compound & symmetry & method & reciprocal of the direction-averaged inverse hole effective mass [mₑ] & Hill shear modulus [GPa] & Young's modulus (Voigt–Reuss–Hill average) [GPa] & elastic tensor component C11 [GPa] & elastic tensor component C12 [GPa] \\
\hline
InGaB2N4 & No. 121 & DFT-PBEsol & 0.467 & 139.9 & 351.3 & 354.2 & 169.2 \\